Computed values

SevenNet-0 (machine-learned potential) gives a neutral Cu interstitial defect in orthorhombic GeSi2 (space group Imm2, orthorhombic) (Ge-rich case, periodic cell with 30 atoms) a defect formation enthalpy ΔHf of 0.7 eV.
AM05 predicts that a neutral vacant Ni site in rhombohedral Al4NiCoRu2 (space group R-3m, rhombohedral) (relative to the pure elements, supercell of 32 atoms) (remark: doubtful: it includes the strain energy of another functional's geometry) has a defect formation enthalpy ΔHf of 2.4 eV.
PBE gives a neutral vacant Te site (next to 3 Ge) in a sheet of GeBiSbTe4 (relative to the pure elements, supercell of 28 atoms) (remark: doubtful: it includes the strain energy of another functional's geometry) a defect formation enthalpy ΔHf of 1.8 eV.
PBE gives a neutral Zr-on-Hg antisite in Zr4CuHg (space group P4/mmm) (24-atom cell, from the pure elements) a defect formation enthalpy ΔHf of 0.7 eV.
WC gives a neutral Cu interstitial defect in trigonal WSiC2 (space group P3m1, trigonal) (relative to the pure elements, supercell of 36 atoms) (remark: doubtful: it includes the strain energy of another functional's geometry) a defect formation enthalpy ΔHf of 4.1 eV.
PET-MAD-S 1.6 (machine-learned potential) gives a neutral Fe vacancy in FeTi (space group Pm-3m) (32-atom cell, Ti-rich) a defect formation enthalpy ΔHf of 0.8 eV.
rev-vdW-DF2 predicts that a neutral S interstitial in 2H-WS2 (space group P63/mmc) (24-atom cell, W-rich) has a defect formation enthalpy ΔHf of 4.3 eV.
PBEsol predicts that a neutral Al-on-In antisite defect (site 4 of 5) in trigonal AlIn5P4As2 (space group P3m1, trigonal) (relative to the pure elements, supercell of 36 atoms) (remark: doubtful) has a defect formation enthalpy ΔHf of -0.7 eV.